Computed values

Crystal & Symmetry & Case & Theory & Electron affinity [eV] \\
\hline
clinopyroxene MgGeO3 & C2/c & (001) surface, 10.3 Å film & PBE+D3(BJ) & 4.37 \\